Relaxed structures from a DFT study of interstitial Pt in Ge4Se3S (P-1)

They can include metastable forms and reference structures, such as a clean host or a free molecule. Learned potentials proposed many of the starting structures, and made any amorphous part.

A periodic cell (Ge32PtS8Se24, charge +2), relaxed in r2SCAN+rVV10 with forces of up to 0.15 eV/Å left:
65
Lattice="-11.7588 0.0165 -0.0215 3.5389 -2.9523 -10.8487 -3.7098 -11.5476 0.0072" pbc="T T T"
Ge -3.534 -10.577 -9.636
Ge -1.143 -7.699 -9.595
Ge -11.728 -13.561 -9.492
Ge -5.843 -13.637 -9.467
Ge -6.966 -7.775 -9.543
Ge -4.53 -4.95 -9.485
Ge 1.338 -4.857 -9.467
Se -6.125 -11.067 -9.318
Ge -9.539 -10.514 -9.322
Se -9.507 -8.093 -9.268
Se -3.661 -8.071 -9.293
Se -7.057 -5.258 -9.285
Se -1.185 -5.182 -9.257
Se -8.354 -13.959 -9.204
Se -2.468 -13.873 -9.25
Se -0.143 -10.994 -9.224
S -3.075 -10.961 -7.211
S -8.937 -11.003 -7.124
Se -6.576 -8.094 -7.058
Se -0.73 -8.022 -7.064
S -9.973 -5.203 -7.1
S -4.077 -5.247 -7.095
Se -7.618 -2.32 -7.021
Se -1.713 -2.289 -7.01
Ge -2.915 -13.358 -6.769
Ge -6.554 -10.617 -6.777
Ge -4.029 -7.65 -6.757
Ge -7.572 -4.883 -6.769
Ge -1.693 -4.857 -6.753
Ge -0.738 -10.547 -6.73
Ge -9.971 -7.582 -6.719
Ge -5.114 -1.919 -6.741
Ge -10.18 -9.829 -4.299
Ge -12.713 -12.661 -4.167
Ge -7.936 -6.922 -4.185
Ge -2.022 -6.813 -4.192
Ge -6.873 -12.618 -4.137
Ge -4.229 -9.685 -4.091
Ge -5.475 -3.987 -4.138
Ge 0.445 -3.927 -4.149
S -7.77 -9.357 -3.963
Se -10.171 -12.378 -3.91
Se -4.308 -12.232 -3.885
Se -5.429 -6.582 -3.864
S -3.094 -3.488 -3.854
S -1.78 -9.25 -3.839
Se -11.305 -6.486 -3.797
S -8.951 -3.501 -3.778
Se -10.189 -9.72 -1.723
Se -8.465 -6.431 -1.665
Se -2.527 -6.262 -1.719
Se -5.927 -3.663 -1.671
Se -11.879 -3.504 -1.698
Ge -13.528 -9.55 -1.555
Ge -7.6 -9.58 -1.569
Se -3.597 -0.567 -1.644
Se -9.494 -0.46 -1.629
Se -4.332 -9.369 -1.526
Ge -2.67 -3.759 -1.492
Ge -4.941 -6.836 -1.369
Ge -8.43 -3.912 -1.418
Ge -6.09 -1.051 -1.369
Ge -0.234 -0.999 -1.39
Ge -11 -6.464 -1.263
Pt -11.72 -8.591 -0.161

A periodic cell (Ge32PtS8Se24, charge +2), relaxed in r2SCAN+rVV10 with forces of up to 0.12 eV/Å left:
65
Lattice="-11.7588 0.0165 -0.0215 3.5389 -2.9523 -10.8487 -3.7098 -11.5476 0.0072" pbc="T T T"
Ge -11.733 -13.533 -9.614
Ge -6.946 -7.738 -9.575
Ge -1.156 -7.742 -9.616
Ge -5.857 -13.355 -9.509
Ge -9.391 -10.605 -9.485
Ge -3.606 -10.542 -9.484
Ge 1.442 -4.878 -9.457
Ge -4.484 -4.822 -9.445
Se -8.332 -13.818 -9.289
Se -0.146 -10.988 -9.343
Se -9.473 -8.089 -9.289
Se -6.999 -5.186 -9.302
Se -2.447 -13.889 -9.234
Se -3.657 -8.029 -9.205
Se -1.108 -5.205 -9.225
Se -6.09 -10.879 -9.058
S -2.993 -10.957 -7.096
Se -0.695 -8.02 -7.078
S -9.921 -5.241 -7.104
S -4.087 -5.101 -7.067
Se -7.553 -2.338 -7.131
S -9.086 -11.033 -7.019
Ge -0.748 -10.458 -7.023
Se -6.615 -7.947 -7.024
Se -1.683 -2.209 -7.022
Ge -9.884 -7.64 -6.803
Ge -7.523 -4.886 -6.794
Ge -5.057 -1.933 -6.822
Ge 0.85 -1.869 -6.753
Ge -4.084 -7.526 -6.66
Ge -1.728 -4.713 -6.667
Ge -6.656 -10.448 -6.46
Pt -11.017 -11.437 -5.477
Ge -10.38 -9.335 -4.288
Ge -4.397 -9.701 -4.151
Ge -7.873 -6.922 -4.227
Ge -2.113 -6.841 -4.121
Ge -5.465 -3.848 -4.143
Ge 0.402 -3.848 -4.115
Ge -3.052 -1.138 -4.137
Se -4.192 -12.245 -3.865
S -7.937 -9.346 -3.91
Se -5.393 -6.508 -3.905
Se -11.332 -6.387 -3.87
S -3.049 -3.547 -3.861
S -2.048 -9.246 -3.816
S -8.906 -3.469 -3.833
Ge -8.526 -1.194 -3.829
Se -6.111 -1.001 -3.585
Se -4.948 -9.356 -1.692
Se -10.796 -9.332 -1.748
Se -8.383 -6.443 -1.712
Se -11.841 -3.542 -1.663
Se -2.539 -6.42 -1.641
Se -5.876 -3.706 -1.572
Se -3.358 -0.7 -1.582
Se -9.364 -0.602 -1.648
Ge -7.449 -9.713 -1.51
Ge -13.294 -9.587 -1.497
Ge -2.627 -3.883 -1.48
Ge -10.878 -6.807 -1.382
Ge -5.063 -6.816 -1.415
Ge -8.422 -3.935 -1.384
Ge -0.165 -1.03 -1.391
Ge -5.71 -1.275 -0.721

A periodic cell (Ge72PtS18Se54, charge +1, atomic moments summing to 0.7 μB), relaxed in r2SCAN+rVV10:
145
Lattice="7.2487 8.5952 -10.8559 7.1351 8.7137 10.8612 10.3895 -8.62 10.8881" pbc="T T T"
S 5.541 6.35 -7.09
Se 7.922 9.239 -7.028
Ge 7.939 6.69 -6.783
Ge 7.556 4.633 -4.15
Ge 13.418 4.625 -4.114
Ge 10.042 7.578 -4.148
Se 10.077 5.035 -3.857
S 12.419 7.958 -3.807
Se 4.676 2.221 -1.677
Se 10.572 2.165 -1.661
Se 7.1 5.106 -1.656
Se 9.516 7.931 -1.65
Se 11.896 10.85 -1.674
Se 12.988 5.069 -1.624
Ge 11.727 13.389 -1.461
Ge 13.904 1.844 -1.412
Ge 2.149 1.87 -1.449
Ge 8.054 1.863 -1.419
Ge 4.586 4.756 -1.38
Ge 7.003 7.615 -1.374
Ge 12.856 7.607 -1.431
Ge 10.482 4.699 -1.35
Ge 9.43 10.453 -1.288
Ge 6.06 1.071 1.326
Ge 15.633 12.57 1.327
Ge 11.948 1.047 1.368
Ge 17.825 1.021 1.397
Ge 8.465 3.889 1.445
Ge 10.882 6.784 1.388
Ge 16.718 6.789 1.367
Ge 13.3 9.695 1.435
Ge 14.316 3.936 1.532
Se 3.567 0.663 1.587
Se 9.455 0.66 1.649
Se 5.903 3.605 1.604
Se 11.755 3.577 1.578
Se 8.358 6.442 1.614
Se 14.198 6.525 1.56
Se 10.771 9.328 1.632
Se 13.117 12.257 1.577
Se 15.57 15.103 1.598
Se 16.652 9.319 1.667
Se 15.331 0.698 1.751
Se 17.687 3.537 1.797
S 4.118 -2.218 3.788
S 10.002 -2.241 3.814
Se 6.453 0.717 3.83
S 3.073 3.515 3.782
S 8.857 3.555 3.777
Se 5.392 6.475 3.847
S 7.857 9.314 3.804
S 13.698 9.38 3.773
Se 10.187 12.245 3.837
Se 16.036 12.254 3.837
Se 12.385 0.687 3.893
S 14.195 4.036 3.88
Se 11.305 6.439 3.878
Se 17.135 6.429 3.895
Ge 12.368 -1.863 4.144
Ge 6.502 -1.83 4.139
Ge 3.182 1.078 4.07
Ge 8.964 1.171 4.122
Ge 5.459 3.913 4.094
Ge 11.393 3.879 4.098
Ge 13.842 6.834 4.078
Ge 7.922 6.877 4.1
Ge 10.246 9.694 4.114
Ge 16.045 9.709 4.143
Ge 12.723 12.627 4.065
Ge 18.554 12.661 4.129
Ge 14.934 0.732 4.249
Ge 17.524 3.933 4.275
Pt 15.566 2.866 5.329
Ge 8.646 -1.018 6.703
Ge 5.118 1.781 6.69
Ge 10.946 1.777 6.673
Ge 7.563 4.775 6.694
Ge 19.287 4.777 6.732
Ge 9.891 7.591 6.732
Ge 15.75 7.627 6.738
Ge 18.247 10.538 6.72
Ge 12.365 10.564 6.705
Ge 12.028 -3.957 6.768
Ge 14.506 -0.973 6.752
Ge 21.623 7.584 6.765
Ge 13.317 4.892 6.855
Se 8.695 -3.566 7.017
Se 14.571 -3.509 7
Ge 16.95 1.749 6.96
Se 7.618 2.219 7.001
Se 12.414 8.018 7.037
Se 18.28 7.983 7.036
S 11.036 -0.637 7.065
S 16.907 -0.579 7.093
Se 19.356 2.206 7.053
Se 13.47 2.312 7.086
S 21.656 5.14 7.056
S 9.937 5.166 7.079
S 15.737 5.181 7.122
S 14.743 10.932 7.065
S 20.625 10.913 7.077
Se 8.133 -0.662 9.191
Se 13.978 -0.631 9.231
Se 10.534 2.256 9.186
Se 6.998 5.12 9.179
Se 18.745 5.125 9.211
Se 9.437 8.04 9.216
Se 15.314 8.039 9.244
Se 9.187 -6.427 9.253
Se 11.598 -3.512 9.266
Se 16.398 2.273 9.302
Se 12.851 5.167 9.312
Se 21.197 8.01 9.265
Ge 11.435 -0.971 9.441
Ge 10.316 4.788 9.444
Ge 9.08 -3.885 9.52
Ge 8.035 1.865 9.498
Ge 16.24 4.841 9.476
Ge 6.927 7.66 9.489
Ge 12.799 7.721 9.541
Ge 18.689 7.668 9.535
Ge 13.886 1.876 9.581
Ge 14.264 3.991 12.239
Ge 20.168 3.973 12.237
Ge 12.981 -4.712 12.316
Ge 15.375 -1.808 12.252
Ge 11.913 1.069 12.312
Ge 17.82 1.054 12.344
Ge 10.85 6.833 12.277
Ge 16.709 6.845 12.314
Ge 22.587 6.855 12.305
Se 12.857 -2.17 12.516
Se 15.285 0.734 12.535
Se 11.758 3.606 12.5
Se 17.659 3.599 12.513
Se 14.181 6.528 12.522
Se 20.063 6.509 12.53
S 12.36 0.71 14.674
Se 14.684 3.64 14.726
Ge 12.409 -1.7 14.99
Ge 14.745 1.089 15.011
Ge 17.207 4.046 14.998
Ge 16.854 1.941 17.621
Se 16.903 -0.616 17.883
S 19.238 2.328 17.937

A periodic cell (Ge72PtS18Se54, charge +2), relaxed in r2SCAN+rVV10:
145
Lattice="7.2487 8.5952 -10.8559 7.1351 8.7137 10.8612 10.3895 -8.62 10.8881" pbc="T T T"
S 5.554 6.357 -7.075
Se 7.922 9.243 -7.008
Ge 7.96 6.702 -6.765
Ge 7.576 4.628 -4.13
Ge 13.433 4.609 -4.107
Ge 10.067 7.582 -4.127
Se 10.101 5.037 -3.846
S 12.452 7.953 -3.8
Se 4.694 2.21 -1.639
Se 10.585 2.17 -1.626
Se 7.122 5.088 -1.628
Se 13 5.071 -1.603
Se 9.545 7.918 -1.617
Se 11.94 10.845 -1.648
Ge 13.93 1.838 -1.41
Ge 2.164 1.865 -1.432
Ge 8.061 1.89 -1.398
Ge 4.605 4.741 -1.353
Ge 12.884 7.623 -1.422
Ge 11.745 13.385 -1.438
Ge 10.483 4.701 -1.339
Ge 7.036 7.596 -1.329
Ge 9.472 10.443 -1.268
Ge 6.077 1.072 1.349
Ge 14.212 3.978 1.279
Ge 16.688 6.83 1.331
Ge 15.648 12.576 1.336
Ge 11.961 1.034 1.397
Ge 17.827 0.96 1.418
Ge 8.441 3.924 1.435
Ge 10.846 6.824 1.363
Ge 13.285 9.716 1.419
Se 3.583 0.677 1.611
Se 11.739 3.575 1.602
Se 8.328 6.468 1.638
Se 14.169 6.544 1.581
Se 10.762 9.356 1.631
Se 13.126 12.268 1.598
Se 15.579 15.107 1.611
Se 9.468 0.665 1.671
Se 17.689 3.531 1.678
Se 5.91 3.602 1.656
Se 16.655 9.339 1.658
Se 15.331 0.69 1.754
S 14.513 4.033 3.744
S 4.139 -2.218 3.805
S 10.007 -2.245 3.829
S 3.021 3.532 3.819
S 8.899 3.563 3.802
S 7.854 9.332 3.833
S 13.697 9.398 3.782
Se 6.481 0.716 3.859
Se 12.417 0.663 3.923
Ge 16.844 4.079 3.886
Se 5.365 6.5 3.87
Se 11.252 6.488 3.868
Se 17.159 6.49 3.91
Se 10.189 12.254 3.861
Se 16.048 12.264 3.855
Ge 6.528 -1.842 4.145
Ge 3.174 1.09 4.094
Ge 8.989 1.148 4.144
Ge 11.292 3.944 4.108
Ge 7.9 6.905 4.139
Ge 13.775 6.941 4.126
Ge 10.247 9.705 4.135
Ge 16.067 9.731 4.147
Ge 12.721 12.64 4.095
Ge 18.574 12.664 4.144
Ge 12.377 -1.901 4.165
Ge 5.409 3.946 4.152
Ge 14.962 0.603 4.279
Pt 15.557 2.722 5.444
Ge 11.015 1.715 6.562
Ge 8.673 -1.041 6.709
Ge 5.146 1.779 6.705
Ge 7.564 4.776 6.723
Ge 9.886 7.598 6.747
Ge 18.251 10.54 6.748
Ge 12.371 10.572 6.737
Ge 12.051 -3.971 6.772
Ge 14.524 -0.975 6.815
Ge 19.268 4.81 6.785
Ge 21.638 7.583 6.789
Ge 15.756 7.654 6.807
Ge 13.363 4.926 6.853
Se 8.715 -3.587 7.005
Se 14.596 -3.504 7.025
S 11.08 -0.671 7.041
Ge 17.006 1.717 7.049
Se 7.657 2.215 6.998
Se 13.575 2.331 7.049
Se 12.418 8.019 7.036
Se 18.295 7.991 7.05
S 16.943 -0.599 7.135
Se 19.382 2.206 7.072
S 21.645 5.142 7.083
S 9.944 5.172 7.063
S 14.756 10.93 7.079
S 20.636 10.905 7.083
S 15.762 5.232 7.169
Se 10.628 2.237 9.109
Se 8.174 -0.67 9.205
Se 7.013 5.121 9.21
Se 9.455 8.03 9.234
Se 9.206 -6.429 9.261
Se 11.62 -3.517 9.271
Se 14 -0.632 9.284
Se 18.78 5.129 9.273
Se 12.875 5.163 9.312
Se 21.221 8.008 9.287
Se 15.324 8.062 9.291
Ge 11.45 -0.966 9.436
Se 16.44 2.267 9.36
Ge 10.354 4.758 9.424
Ge 9.103 -3.89 9.501
Ge 8.131 1.857 9.487
Ge 16.269 4.864 9.521
Ge 6.939 7.656 9.507
Ge 12.802 7.713 9.55
Ge 13.933 1.872 9.593
Ge 18.708 7.673 9.554
Ge 15.378 -1.795 12.257
Ge 11.933 1.062 12.326
Ge 14.278 3.988 12.252
Ge 20.167 3.973 12.252
Ge 10.862 6.845 12.293
Ge 16.715 6.839 12.326
Ge 22.582 6.843 12.307
Ge 13.02 -4.705 12.361
Ge 17.823 1.063 12.363
Se 12.855 -2.168 12.514
Se 15.289 0.742 12.542
Se 11.768 3.603 12.511
Se 17.657 3.608 12.535
Se 14.187 6.525 12.521
Se 20.06 6.508 12.535
S 12.369 0.684 14.693
Se 14.677 3.642 14.743
Ge 12.495 -1.726 15.002
Ge 14.759 1.092 15.03
Ge 17.204 4.043 15.02
Ge 16.875 1.93 17.629
Se 16.921 -0.625 17.899
S 19.263 2.317 17.95

A periodic cell (Ge72PtS18Se54), relaxed in r2SCAN+rVV10:
145
Lattice="7.2487 8.5952 -10.8559 7.1351 8.7137 10.8612 10.3895 -8.62 10.8881" pbc="T T T"
S 5.551 6.34 -7.073
Se 7.92 9.245 -7.014
Ge 7.945 6.698 -6.763
Ge 7.552 4.628 -4.146
Ge 10.028 7.584 -4.134
Se 10.076 5.037 -3.85
S 12.41 7.963 -3.798
Se 7.102 5.1 -1.652
Se 11.893 10.85 -1.652
Se 4.687 2.198 -1.649
Se 10.574 2.163 -1.645
Se 12.996 5.063 -1.624
Se 9.493 7.943 -1.639
Ge 13.917 1.837 -1.401
Ge 2.16 1.858 -1.433
Ge 8.056 1.861 -1.412
Ge 4.589 4.731 -1.36
Ge 6.979 7.618 -1.395
Ge 12.849 7.604 -1.418
Ge 11.746 13.398 -1.444
Ge 10.487 4.694 -1.34
Ge 9.409 10.47 -1.327
Ge 6.071 1.061 1.338
Ge 15.642 12.577 1.342
Ge 11.952 1.046 1.381
Ge 17.833 1.024 1.394
Ge 10.888 6.792 1.402
Ge 16.729 6.795 1.385
Ge 13.301 9.695 1.448
Ge 8.489 3.887 1.452
Ge 14.321 3.949 1.522
Se 3.569 0.668 1.598
Se 9.446 0.667 1.643
Se 5.931 3.595 1.591
Se 11.756 3.581 1.564
Se 8.365 6.444 1.629
Se 14.2 6.537 1.554
Se 10.771 9.336 1.635
Se 13.122 12.259 1.582
Se 15.575 15.108 1.611
Se 15.332 0.712 1.726
Se 16.652 9.328 1.665
Se 17.696 3.531 1.753
S 4.131 -2.218 3.799
S 10.003 -2.234 3.819
Se 6.457 0.715 3.848
S 3.111 3.515 3.798
S 8.878 3.547 3.783
S 7.858 9.319 3.809
S 13.711 9.371 3.786
Se 12.389 0.712 3.893
S 14.202 4.041 3.865
Se 11.321 6.436 3.888
Se 17.142 6.422 3.892
Se 5.403 6.476 3.852
Se 10.184 12.245 3.851
Se 16.045 12.25 3.851
Ge 6.517 -1.832 4.141
Ge 3.188 1.082 4.087
Ge 8.981 1.167 4.123
Ge 5.492 3.91 4.083
Ge 11.429 3.87 4.092
Ge 13.867 6.815 4.081
Ge 7.928 6.883 4.113
Ge 19.645 6.894 4.148
Ge 10.252 9.694 4.121
Ge 16.063 9.697 4.144
Ge 12.725 12.629 4.074
Ge 18.564 12.662 4.14
Ge 12.374 -1.832 4.157
Ge 14.978 0.709 4.253
Ge 17.605 3.879 4.28
Pt 15.582 2.871 5.272
Ge 6.182 -3.983 6.74
Ge 8.64 -1.016 6.728
Ge 5.11 1.787 6.708
Ge 10.931 1.79 6.721
Ge 7.565 4.773 6.722
Ge 9.903 7.569 6.736
Ge 15.762 7.603 6.732
Ge 18.254 10.53 6.732
Ge 12.365 10.55 6.725
Ge 12.039 -3.973 6.769
Ge 14.466 -0.994 6.778
Ge 19.312 4.804 6.751
Ge 16.942 1.747 6.92
Ge 13.334 4.848 6.866
Se 8.704 -3.568 7.029
Se 14.571 -3.543 7.024
Se 7.618 2.217 7.017
Se 19.357 2.216 7.02
Se 12.424 8 7.038
Se 18.296 7.976 7.03
S 11.028 -0.63 7.073
S 16.886 -0.588 7.083
Se 13.454 2.269 7.083
S 9.948 5.148 7.086
S 21.702 5.142 7.077
S 15.76 5.166 7.112
S 14.748 10.928 7.07
S 20.637 10.904 7.08
Se 8.125 -0.665 9.218
Se 10.516 2.244 9.236
Se 7.025 5.117 9.214
Se 9.454 8.028 9.227
Se 15.329 8.037 9.243
Se 9.197 -6.438 9.252
Se 11.61 -3.532 9.269
Se 13.979 -0.65 9.278
Se 16.401 2.254 9.278
Se 18.775 5.122 9.256
Se 12.873 5.154 9.331
Se 21.217 8.008 9.266
Ge 9.097 -3.902 9.538
Ge 11.441 -0.99 9.453
Ge 8.015 1.864 9.529
Ge 10.337 4.787 9.458
Ge 16.257 4.826 9.469
Ge 6.944 7.657 9.509
Ge 12.815 7.707 9.547
Ge 18.704 7.661 9.54
Ge 13.878 1.868 9.585
Ge 20.166 3.984 12.247
Ge 12.985 -4.72 12.329
Ge 15.366 -1.807 12.254
Ge 11.916 1.069 12.319
Ge 17.818 1.059 12.346
Ge 14.28 3.985 12.253
Ge 10.854 6.835 12.284
Ge 16.71 6.848 12.316
Ge 22.59 6.866 12.316
Se 12.854 -2.174 12.524
Se 15.285 0.735 12.525
Se 11.769 3.613 12.511
Se 17.654 3.608 12.521
Se 14.183 6.522 12.518
Se 20.065 6.517 12.535
S 12.361 0.717 14.681
Se 14.681 3.641 14.748
Ge 14.748 1.085 15.009
Ge 17.21 4.056 15.009
Ge 14.407 -1.023 17.621
Ge 16.87 1.931 17.626
Se 16.93 -0.622 17.895
S 19.255 2.317 17.947

A periodic cell (Ge32PtS8Se24), relaxed in r2SCAN+rVV10 with forces of up to 0.18 eV/Å left:
65
Lattice="-11.7588 0.0165 -0.0215 3.5389 -2.9523 -10.8487 -3.7098 -11.5476 0.0072" pbc="T T T"
Ge -5.969 -13.348 -9.718
Ge -11.805 -13.485 -9.491
Ge -6.892 -7.662 -9.495
Ge -1.062 -7.641 -9.484
Ge -9.243 -10.658 -9.379
Ge -3.416 -10.565 -9.417
Ge -4.496 -4.781 -9.422
Ge 1.38 -4.844 -9.408
Se -8.478 -13.788 -9.337
Se -5.969 -10.792 -9.331
Se -0.036 -10.964 -9.207
Se -9.399 -8.107 -9.25
Se -3.551 -8.024 -9.186
Se -7.009 -5.116 -9.243
Se -2.578 -13.879 -9.15
Se -1.124 -5.111 -9.126
Se -5.884 -13.352 -7.173
S -2.954 -10.976 -7.054
S -9.88 -5.242 -7.075
S -8.776 -10.993 -7.017
Se -0.585 -8.055 -7.002
Se -6.535 -7.927 -7.016
S -4.035 -5.101 -7.039
Se -7.615 -2.242 -7.016
Ge -12.344 -10.573 -6.767
Ge -6.366 -10.618 -6.771
Ge -9.804 -7.639 -6.77
Ge -7.514 -4.777 -6.759
Ge -4.891 -1.881 -6.78
Ge -4.054 -7.504 -6.69
Ge -1.576 -5.088 -6.598
Ge 1.105 -1.873 -6.65
Pt -0.818 -2.993 -5.585
Ge -8.966 -1.179 -4.28
Ge -10.173 -9.79 -4.202
Ge -7.864 -6.963 -4.204
Ge -5.407 -3.964 -4.18
Ge -4.383 -9.704 -4.121
Ge -2.072 -6.91 -4.115
Ge -3.189 -1.093 -4.045
Ge -11.248 -4.062 -3.948
Se -10.16 -12.314 -3.837
Se -4.373 -12.259 -3.782
S -7.805 -9.375 -3.799
S -1.998 -9.319 -3.801
Se -11.279 -6.509 -3.834
Se -5.359 -6.516 -3.836
S -8.959 -3.602 -3.824
S -3.039 -3.51 -3.754
Se -10.751 -9.37 -1.691
Se -8.317 -6.475 -1.679
Se -5.96 -3.592 -1.659
Se -9.439 -0.67 -1.734
Se -4.886 -9.344 -1.602
Se -2.472 -6.441 -1.597
Se -11.836 -3.565 -1.591
Se -3.597 -0.657 -1.569
Ge -13.283 -9.7 -1.452
Ge -7.413 -9.657 -1.405
Ge -8.454 -3.96 -1.399
Ge -2.61 -3.927 -1.355
Ge -10.799 -6.865 -1.294
Ge -4.976 -6.816 -1.304
Ge -6.102 -1.066 -1.323
Ge -0.143 -1.022 -1.294

A periodic cell (Ge32PtS8Se24, charge +3, net moment 1 μB), relaxed in HSE06:
65
Lattice="-11.7588 0.0165 -0.0215 3.5389 -2.9523 -10.8487 -3.7098 -11.5476 0.0072" pbc="T T T"
Ge -11.768 -13.451 -9.636
Ge -6.97 -7.659 -9.556
Ge -1.157 -7.727 -9.632
Ge -5.848 -13.349 -9.484
Ge -9.389 -10.556 -9.523
Ge -3.612 -10.501 -9.51
Ge 1.464 -4.861 -9.463
Se -0.162 -10.922 -9.396
Ge -4.495 -4.808 -9.42
Se -8.317 -13.818 -9.314
Se -9.481 -8.046 -9.266
Se -2.461 -13.87 -9.241
Se -3.66 -7.995 -9.231
Se -1.09 -5.197 -9.212
Se -7.015 -5.11 -9.232
Se -6.102 -10.85 -9.099
S -9.08 -11.026 -7.095
S -3.02 -10.938 -7.127
Ge -0.791 -10.434 -7.099
Se -0.705 -8.019 -7.09
S -9.93 -5.232 -7.102
S -4.089 -5.095 -7.055
Se -7.516 -2.238 -7.135
Se -6.611 -7.925 -7.024
Se -1.694 -2.182 -7.005
Ge -5.005 -1.902 -6.859
Ge -2.872 -13.385 -6.759
Ge -9.886 -7.635 -6.775
Ge -4.069 -7.522 -6.688
Ge -7.564 -4.851 -6.733
Ge -1.742 -4.693 -6.66
Ge -6.633 -10.435 -6.573
Pt -11.069 -11.544 -5.631
Ge -4.369 -9.74 -4.163
Ge -7.946 -6.919 -4.188
Ge -3.046 -1.19 -4.161
Ge -2.089 -6.867 -4.128
Ge -5.414 -3.939 -4.133
Ge 0.417 -3.899 -4.129
Ge -10.184 -9.846 -3.968
Se -4.204 -12.284 -3.872
Se -5.43 -6.515 -3.901
Se -11.311 -6.44 -3.884
Ge -8.61 -1.165 -3.873
S -7.895 -9.361 -3.838
S -2.036 -9.261 -3.806
S -3.016 -3.594 -3.844
S -8.883 -3.442 -3.842
Se -9.853 -12.405 -3.57
Se -4.918 -9.367 -1.702
Se -10.83 -9.303 -1.653
Se -8.397 -6.416 -1.697
Se -11.826 -3.565 -1.675
Se -9.41 -0.593 -1.677
Se -2.529 -6.446 -1.65
Se -5.877 -3.695 -1.584
Se -3.373 -0.736 -1.594
Ge -13.359 -9.585 -1.495
Ge -2.605 -3.917 -1.465
Ge -7.389 -9.763 -1.418
Ge -5.042 -6.825 -1.406
Ge -10.898 -6.746 -1.407
Ge -8.423 -3.901 -1.395
Ge -0.196 -1.056 -1.401
Ge -5.685 -1.316 -0.667

A periodic cell (Ge32PtS8Se24, charge +2), relaxed in HSE06:
65
Lattice="-11.7588 0.0165 -0.0215 3.5389 -2.9523 -10.8487 -3.7098 -11.5476 0.0072" pbc="T T T"
Ge -3.597 -10.516 -9.595
Ge -6.911 -7.702 -9.556
Ge -1.113 -7.667 -9.589
Ge -11.726 -13.516 -9.515
Ge -5.819 -13.455 -9.513
Ge 1.394 -4.849 -9.453
Ge -9.31 -10.59 -9.441
Ge -4.437 -4.816 -9.45
Se -6.073 -10.929 -9.279
Se -9.429 -8.064 -9.281
Se -3.624 -7.973 -9.297
Se -6.968 -5.175 -9.283
Se -8.297 -13.821 -9.245
Se -0.138 -10.975 -9.217
Se -1.121 -5.167 -9.199
Se -2.441 -13.859 -9.146
S -8.909 -10.95 -7.1
S -3.309 -10.462 -7.129
S -9.855 -5.245 -7.126
S -4.098 -5.118 -7.087
Se -7.511 -2.314 -7.069
Ge -0.978 -10.412 -7.034
Se -6.533 -8.014 -7.042
Se -0.614 -8.033 -7.016
Se -1.638 -2.266 -6.986
Ge -8.754 -13.367 -6.79
Ge -6.513 -10.546 -6.776
Ge -9.782 -7.645 -6.794
Ge -7.456 -4.841 -6.805
Ge -4.011 -7.57 -6.742
Ge -1.743 -4.793 -6.707
Ge 0.908 -2.348 -6.625
Pt -2.239 -11.748 -5.448
Ge -2.978 -1.288 -4.406
Ge -7.891 -6.955 -4.195
Ge -5.372 -4.01 -4.188
Ge -10.272 -9.688 -4.149
Ge -2.059 -6.854 -4.102
Ge -11.314 -3.917 -4.094
Ge -4.427 -9.621 -4.041
Se -10.154 -12.279 -3.852
Se -5.367 -6.547 -3.864
Se -11.27 -6.436 -3.88
S -2.969 -3.655 -3.857
Ge -8.825 -1.197 -3.869
Se -4.169 -12.203 -3.829
S -7.896 -9.351 -3.84
S -8.904 -3.498 -3.77
S -2.041 -9.262 -3.73
Se -3.441 -0.72 -1.829
Se -10.787 -9.314 -1.678
Se -8.34 -6.46 -1.685
Se -5.87 -3.625 -1.677
Se -4.936 -9.353 -1.586
Se -2.491 -6.434 -1.604
Se -11.818 -3.565 -1.635
Se -9.379 -0.634 -1.564
Ge -7.44 -9.768 -1.481
Ge -13.288 -9.597 -1.413
Ge -10.85 -6.786 -1.377
Ge -5 -6.807 -1.356
Ge -8.387 -3.948 -1.361
Ge -2.608 -3.892 -1.45
Ge -5.893 -1.112 -1.343
Ge -0.103 -1.087 -1.272

A periodic cell (Ge32PtS8Se24, charge +1, net moment 1 μB), relaxed in HSE06:
65
Lattice="-11.7588 0.0165 -0.0215 3.5389 -2.9523 -10.8487 -3.7098 -11.5476 0.0072" pbc="T T T"
Ge -11.762 -13.436 -9.528
Ge -5.849 -13.422 -9.507
Ge -6.89 -7.729 -9.508
Ge -1.058 -7.687 -9.52
Ge -9.371 -10.606 -9.434
Ge -3.497 -10.542 -9.363
Ge -4.44 -4.804 -9.402
Ge 1.376 -4.812 -9.431
Se -8.329 -13.799 -9.258
Se -6.059 -10.901 -9.302
Se -9.414 -8.054 -9.267
Se -3.578 -7.97 -9.315
Se -6.967 -5.194 -9.269
Se -1.125 -5.16 -9.192
Se -2.476 -13.816 -9.134
Se -0.183 -10.945 -9.124
S -8.949 -10.943 -7.108
S -9.869 -5.209 -7.115
S -4.086 -5.11 -7.07
Se -7.554 -2.306 -7.075
S -3.601 -10.437 -7.003
Se -6.454 -8.054 -7.009
Se -0.606 -8.077 -6.999
Se -1.674 -2.225 -6.989
Ge -8.784 -13.321 -6.801
Ge -6.329 -10.598 -6.777
Ge -3.92 -7.674 -6.785
Ge -9.844 -7.604 -6.796
Ge -7.476 -4.827 -6.807
Ge -12.032 -10.551 -6.678
Ge -1.749 -4.761 -6.715
Ge 0.882 -2.204 -6.629
Pt -2.25 -11.593 -5.532
Ge -3.051 -1.234 -4.305
Ge -10.249 -9.719 -4.196
Ge -7.878 -6.955 -4.229
Ge -2.06 -6.879 -4.157
Ge -5.377 -4.009 -4.21
Ge 0.404 -3.904 -4.109
Ge -4.493 -9.638 -4
Se -10.199 -12.273 -3.861
Se -11.284 -6.417 -3.89
Ge -8.897 -1.163 -3.937
Se -4.274 -12.201 -3.778
S -7.885 -9.352 -3.825
S -2.082 -9.309 -3.757
Se -5.364 -6.539 -3.839
S -2.997 -3.624 -3.828
S -8.953 -3.473 -3.807
Se -3.527 -0.696 -1.757
Se -10.816 -9.309 -1.729
Se -8.354 -6.439 -1.725
Se -5.922 -3.6 -1.708
Se -2.493 -6.451 -1.632
Se -11.852 -3.562 -1.648
Se -9.428 -0.627 -1.602
Se -4.973 -9.334 -1.539
Ge -7.496 -9.728 -1.446
Ge -13.308 -9.606 -1.423
Ge -10.857 -6.778 -1.39
Ge -8.429 -3.933 -1.4
Ge -2.626 -3.919 -1.433
Ge -5.004 -6.782 -1.322
Ge -5.981 -1.099 -1.329
Ge -0.162 -1.083 -1.258
